Q: What does rev-vdW-DF2 give for the isomerization of adsorbed cyclo[C(CH3)N(CH3)SiN(CH3)] to adsorbed SiN(C(CH3)(NCH3))(CH3) on the (0001) facet of Co (remark: not checked against measurements)?
A: The reaction energy (each species adsorbed separately) is 0.01 eV.

Q: What does r²SCAN+rVV10 give for the reaction In-O + NH3 → In-NH2 + H-O of one molecule with one In-O bond in amorphous InGaZnO4 (at one 2.09 Å bond picked for a low transition state, with the attacked In bonded to 5 O, and the leaving O to 1 Zn and 2 In at angles of 93° and 132° to the bond) (remark: this method missed its lab check on reaction energies; a learned potential made the glass; other bonds change too; the search is unsure in glasses with a metal; includes a lasting rearrangement of the glass)?
A: The reaction energy (from the free gas and the empty glass, negative if favourable) is 0.27 eV.

Q: What does rev-vdW-DF2 give for the reaction PH2* → PH* + H* on Cu(111) (remark: not checked against measurements)?
A: The reaction energy (each species adsorbed separately) is -0.08 eV.

Task: estimate the r²SCAN+rVV10//rev-vdW-DF2 result for splitting of SiHOCH(CH3)2* into CH3CH(CH3)O* + SiH* on the mixed silicon/titanium-terminated Ti5Si3(0001) surface (remark: not checked against measurements; run without spin, with rev-vdW-DF2's change with spin added; the program warned about an electronic state).
Answer: reaction energy (each species adsorbed separately) -1.04 eV

Task: estimate the optB88-vdW//rev-vdW-DF2 result for CH3CH2OH* → CH2CH2OH* + H*, Rh(111), 2.5 Me-amd nm⁻² precoverage (1.57 nm² cell, Me-amd: N,N'-dimethylacetamidinate) (remark: not checked against measurements).
Answer: reaction energy (each species adsorbed separately) 0.30 eV

Q: What does r²SCAN+rVV10//rev-vdW-DF2 give for the reaction SiH3Cl* → SiH2Cl* + H* on Si-terminated PtSi(011) (axes b < a < c) precovered with 3.8 CH2CHCH2 per nm² (slab cell with a surface area of 1.58 nm²) (remark: not checked against measurements)?
A: The reaction energy (each species adsorbed separately) is -0.56 eV.

Q: What does r²SCAN+rVV10 give for the ligand transfer F* + AlCl(CH3)2 → CH3* + AlFCl(CH3), which hands CH3 to a top Ga atom (originally bonded to 3 F and 2 O; already with 1 CH3 in place of as many F) on fluorinated β-Ga2O3(010), with 11.6 F per nm² (1.37 nm² cell) (remark: not checked against measurements; the ligand ends on another atom; the surface is metastable, as it has a lower form)?
A: The reaction energy (from the most strongly bound state found to the separated products) is 2.27 eV.

Q: What does r²SCAN+rVV10 give for the etch step *Ru + *Br → RuBr(g) (the Ru is an adatom, and takes Br from the terrace) on Ru(10-10) with 1.1 Br per nm² on its terrace (0.92 nm² cell) (remark: not checked against measurements; another form of the site takes a further ligand with no barrier; its electronic state is in doubt; r2SCAN+rVV10's magnetism here may be an artefact)?
A: The reaction energy (to the adsorbed products, before desorption) is -0.13 eV.

Task: estimate the optB88-vdW//rev-vdW-DF2 result for the reaction Si2H6* → SiH3SiH2* + H* on Si-terminated C54-TiSi2(111) precovered with 5.9 I per nm² (1.36 nm² cell) (remark: not checked against measurements; the surface itself rearranges; the layer rearranges into a higher form than its reference, and a lower one may exist; the layer has a lower arrangement that the search missed).
Answer: reaction energy (each species adsorbed separately) -0.06 eV

Task: estimate the rev-vdW-DF2 result for the reaction Ir(MeCp)(chd)* + O* → Ir(MeCp)* + cyclo[CH(O)CHCH2CH2CHCH]* on Ir(100) (chd: 1,3-cyclohexadiene) (remark: this method puts whole depositions too far uphill; an adsorbate's ring lies on the surface, and has nearly left its metal).
Answer: reaction energy (each species adsorbed separately) -0.73 eV

Q: What does rev-vdW-DF2//r²SCAN+rVV10 give for the reaction O-H* + Sn(tBu)(NMe2)3 → O-Sn(tBu)(NMe2)2* + HNMe2 (first ligand exchange) on α-Al2O3(0001) hydroxylated to 15.3 bridging OH/nm² (A_cell = 1.37 nm²) (remark: not checked against measurements; other bonds change too)?
A: The reaction energy (from the separated reactants to the separated products) is -1.05 eV.

Task: estimate the HSE06-D3(BJ)//r²SCAN+rVV10 with a ωB97M-V cluster correction result for the etch step (*Ge)GeF3 + *Ge-F → *Ge + *Ge + GeF4(g) (GeF4 leaving, with a neighbour's F; once the site has reacted with 2 F2) on (110)-oriented germanium in which every top surface atom carries one F atom (A_cell = 1.36 nm²) (remark: r2SCAN+rVV10 missed its lab check on desorption; may include the relief of strain in an etched pit; other bonds change too).
Answer: reaction energy (to the separated products) 0.68 eV

Q: What does optB88-vdW//rev-vdW-DF2 give for the reaction Si2H6* → SiH3SiH2* + H* on Si-terminated IrSi(011) (axes b < a < c) precovered with 4.4 PF3 per nm² (1.57 nm² cell) (remark: not checked against measurements; the surface itself rearranges; a bond is so stretched that an adsorbate may be little more than its pieces)?
A: The reaction energy (each species adsorbed separately) is -0.29 eV.

Task: estimate the r²SCAN+rVV10//rev-vdW-DF2 result for the reaction MoI* + H* → Mo* + HI* on Si-terminated Mo5Si3(110) (remark: this method puts whole depositions too far uphill).
Answer: reaction energy (each species adsorbed separately) 2.76 eV

Task: estimate the rev-vdW-DF2//r²SCAN+rVV10 result for the etch step H(g) → H (on its neighbour Si), with the surface's Ge-Si parted (the first reaction of H• near the Ge-Si back bond of (*Si)2(*SiF)GeF) on Si0.5Ge0.5(100)-(2×1) surface, each dimer atom capped by one F (near the site: one Si atom starts bonded to Si at 2.35, Ge at 2.39, Ge at 2.40, Ge at 2.40 Å, 1.22 nm² cell) (remark: not checked against measurements; its electronic state is in doubt; one random arrangement of the alloy).
Answer: reaction energy (from the separated reactants to the product) -1.39 eV

Q: What does r²SCAN+rVV10//rev-vdW-DF2 give for the reaction SiH3Cl* → SiH2Cl* + H* on Si-terminated tetragonal MoSi2(112) precovered with 3.6 (Cp) per nm² (1.65 nm² cell) (remark: not checked against measurements; the search may have missed a lower arrangement of the layer)?
A: The reaction energy (each species adsorbed separately) is -0.06 eV.

Task: estimate the optB88-vdW//rev-vdW-DF2 result for the reaction Ru(acac)2(CO)2* → Ru(acac)(CO)2* + acac* on Al/Ru-terminated RuAl(110) (acac: acetylacetonate) (remark: this method puts whole depositions too far uphill).
Answer: reaction energy (each species adsorbed separately) -1.52 eV

Task: estimate the HSE06-D3(BJ)//r²SCAN+rVV10 result for the ligand transfer Cl* + Hacac → acac* + HCl, which hands acac to a top Ga atom (originally bonded to 3 N and 2 Cl) on GaN(0001):Cl (3 Cl per 4 top Ga) (1.05 nm² slab cell) (remark: not checked against measurements; other bonds change too; the polar slab has an unscreened field).
Answer: reaction energy (from the separated reactants to the separated products) -0.01 eV and reaction energy (from the separated reactants to the adsorbed products, before desorption) 0.16 eV

Q: What does r²SCAN+rVV10 give for the etch step (*F)(*O)3ZnF → the surface without it + ZnF2(g) (ZnF2 leaving; once the site has reacted with 2 HF) on bare wurtzite ZnO(10-10) (1.34 nm² cell) (remark: not checked against measurements; it's only for a move to another site)?
A: The reaction energy (to the adsorbed products, before desorption) is 1.75 eV.

Q: What does HSE06-D3(BJ)//r²SCAN+rVV10 give for the etch step *Al + *NH + HF(g) + HF(g) → *Al-F + *NH-H + HF(g) (HF splitting its H-F bond over Al and NH, with a second HF as the proton's relay) on slab of AlN(10-10) with one NH2 adsorbed at each top-layer Al site and one H at each top-layer N site (A_cell = 0.93 nm²) (remark: not checked against measurements; other bonds change too)?
A: The reaction energy (from the separated reactants to the separated products) is -0.59 eV, the reaction energy (from the separated reactants to the adsorbed products, before desorption) is -1.50 eV and the desorption energy of the gaseous product is 0.91 eV.

Task: estimate the r²SCAN+rVV10//rev-vdW-DF2 result for the Langmuir–Hinshelwood step AlCl(a) + H(a) → Al(a) + HCl(a) on the Al-terminated (10-11) face of Ni2Al3 (remark: this method puts whole depositions too far uphill).
Answer: reaction energy (each species adsorbed separately) 2.03 eV

Task: estimate the RPBE//r²SCAN+rVV10 result for the reaction OH* + phenol → OPh* + H2O (surface group's replacement) on hydroxylated hexagonal La2O3(0001) at a coverage of 10.0 OH per nm² (in-plane supercell area 1.20 nm²) (remark: not checked against measurements; the product isn't quite the equation's).
Answer: reaction energy (from the separated reactants to the separated products) -0.11 eV, reaction energy (from the separated reactants to the adsorbed products, before desorption) -0.10 eV and desorption energy of the gaseous product -0.01 eV

Q: What does RPBE//rev-vdW-DF2 give for the reaction SiH* → H* + Si* on Si-terminated Mo3Si(110) precovered with 17.7 F per nm² (slab cell with a surface area of 1.35 nm²) (remark: not checked against measurements; the surface itself rearranges; the layer rearranges into a higher form than its reference, and a lower one may exist; an adsorbed state may be short-lived)?
A: The reaction energy (each species adsorbed separately) is 1.01 eV.

Task: estimate the optB88-vdW//rev-vdW-DF2 result for the reaction SiH3Cl* → SiH2Cl* + H* on Si-terminated MnP-type RhSi(011) (axes b < a < c) precovered with 4.4 CH2CHCH2 per nm² (slab cell with a surface area of 1.58 nm²) (remark: not checked against measurements; an adsorbed state may be short-lived; the layer rearranges into a higher form than its reference, and a lower one may exist).
Answer: reaction energy (each species adsorbed separately) -0.50 eV

Q: What does RPBE//rev-vdW-DF2 give for the reaction AlH(CH3)* → AlH* + CH3* on Al-terminated D023-ZrAl3(110) (remark: this method puts whole depositions too far uphill)?
A: The reaction energy (each species adsorbed separately) is 0.41 eV.

Q: What does RPBE//rev-vdW-DF2 give for the reaction AlH(CH3)2* → AlH(CH3)* + CH3* on Al/Sc-terminated Al3Sc(111) precovered with 2.5 Me-amd per nm² (2.03 nm² cell, Me-amd: N,N'-dimethylacetamidinate) (remark: this method puts whole depositions too far uphill)?
A: The reaction energy (each species adsorbed separately) is -0.72 eV.

Q: What does r²SCAN on r²SCAN+rVV10 geometries give for the reaction B-O + HCl → B-Cl + H-O of one molecule with one B-O bond in borosilicate glass with a 4:15 molar ratio of boron to silicon (model composition Si30B8O72) (for cleavage of one typical 1.36 Å bond between the B under attack (bound to 3 O) and the departing O (bound to 1 B and 1 Si, bond angle 143°)) (remark: the same calculation in r2SCAN+rVV10 missed its lab check on reaction energies; the glass is a bond-switching model)?
A: The reaction energy (from the free gas and the empty glass, negative if favourable) is 0.89 eV.

Q: What does RPBE//rev-vdW-DF2 give for the reaction Ti(CH3)2Cp2* + H* → Ti(CH3)2(Cp)* + CpH* on N/Ti-terminated TiN(100) (remark: this method puts whole depositions too far uphill)?
A: The reaction energy (each species adsorbed separately) is 0.05 eV.

Q: What does r²SCAN+rVV10 give for the ligand transfer F* + HCl → Cl* + HF, which hands Cl to a top Pb atom (originally bonded to 7 F) on β-PbF2 (111) surface (1.35 nm² slab cell) (remark: not checked against measurements; may include a rearrangement of the surface; other bonds change too)?
A: The reaction energy (from the separated reactants to the separated products) is -0.48 eV.

Q: What does rev-vdW-DF2//r²SCAN+rVV10 give for the etch step (*N)2SiF2 + HF(g) + HF(g) → (*N)SiF3 + *NH + HF(g) (HF breaking the Si-N back bond, with a second HF as the proton's relay; once the site has reacted with 1 HF) on amorphous Si3N4 with 4.3 NH2 and 4.3 NH per nm² (at the Si that starts bonded to F at 1.59, F at 1.60, N at 1.71 and N at 1.73 Å, whose 1.71 Å bond breaks, 1.16 nm² cell) (remark: not checked against measurements; one patch of a glass that a learned potential made; one site of one small amorphous model; the surface is metastable, as it has a lower form)?
A: The reaction energy (from the separated reactants to the separated products, at the best site found) is -1.33 eV.

Task: estimate the RPBE//r²SCAN+rVV10 result for the reaction CH3* + H* → CH4(g) (recombinative desorption) at two top atoms that face each other across a trough (In-CH3 and N-H) on otherwise adsorbate-free InN(10-10) surface (in-plane supercell area 1.61 nm²) (remark: not checked against measurements).
Answer: reaction energy (to the separated products) 0.74 eV, reaction energy (to the adsorbed products, before desorption) 0.83 eV and desorption energy of the gaseous product -0.09 eV

Task: estimate the rev-vdW-DF2 result for the reaction SiH2I2* → SiHI2* + H* on Ru/Si-terminated CsCl-type RuSi(110) precovered with 14.4 Si per nm² (0.97 nm² cell) (remark: not checked against measurements; the surface itself rearranges).
Answer: reaction energy (each species adsorbed separately) -0.60 eV